Calculated properties

We ran HSE06 on the complex formed by a Ga vacancy and substitutional O on the As site (VGa–OAs) in zinc-blende GaAs (charge 0, spin 1, about Cs symmetry, nucleus: As with 4 Ga at 2.45 to 2.49 Å, 6.77 Å from the atom with the most spin, mean of 2 alike) and found that its ⁷⁵As nuclear quadrupole coupling constant is 18.6 MHz, its quadrupolar asymmetry parameter η_Q is 0.18, its integrated spin magnetization in the atom's Voronoi volume is 0.030 electrons, its spin-up minus spin-down s occupation in the atom's PAW sphere is 0.001 electrons and its PAW-sphere p spin population of the atom is 0.016 electrons.